Calculated properties

free-standing (110) slab of tetragonal (P42/nmc) Hf0.5Zr0.5O2 with 6 cation layers, indices based on a 3.6 × 3.6 × 5.2 Å unit cell, alternating Hf/Zr layers, 1 substitution(s) of 2 Cl for one O per 26 Å² on each side / r2SCAN+rVV10 (remark: not checked against measurements; the film left that phase as it relaxed, and what it became depends on the search) / ECN of cation layer 1 from the higher-vacuum-level face: 5.3 / ECN of cation layer 2 from the higher-vacuum-level face: 6.6 / ECN of cation layer 3 from the higher-vacuum-level face: 6.6 / ECN of cation layer 4 from the higher-vacuum-level face: 6.6 / ECN of cation layer 5 from the higher-vacuum-level face: 6.5 / ECN of cation layer 6 from the higher-vacuum-level face: 5.4
free-standing GeO2(001) thin film (rutile, P42/mnm, 10 cation layers), 2×2 slab model with a 78 Å² cross section, 4 HF added to each of its two faces / r2SCAN+rVV10 (remark: not checked against measurements) / effective co-ordination number of cation layer 1, counting inwards from each face and averaging the two: 4.5 / effective co-ordination number of cation layer 2, counting inwards from each face and averaging the two: 5.9 / effective co-ordination number of cation layer 3, counting inwards from each face and averaging the two: 6.0 / effective co-ordination number of cation layer 4, counting inwards from each face and averaging the two: 6.0 / effective co-ordination number of cation layer 5, counting inwards from each face and averaging the two: 6.0